{"formula": "clean W(110)", "case": "surface W atom (bonded to 10 W, and to C and O of the adsorbate; 0.1 Å above the adsorbate-free surface's top heavy atom; one of 4 alike) beside the adsorbed product of the step Ru(dmbd)(CO)3 → Ru(dmbd)(CO)2* + CO* (dmbd = 2,3-dimethylbutadiene), coverage 0.88 per nm²", "xc": "PBEsol ΔSCF on r2SCAN+rVV10 geometries", "remark": "its lab check passed, but had no case like this; the product may have lower forms", "BE(W 4f7/2) relative to the Fermi edge with single-line experimental calibration [eV]": 31.39, "W 4f7/2 binding energy shift relative to the substrate peak [eV]": 0.00}